Calculated properties

HgAsP [Pna2_1, no. 33] | r2SCANh (remark: without LO-TO splitting) | highest-frequency Γ mode without LO–TO splitting 382 cm-1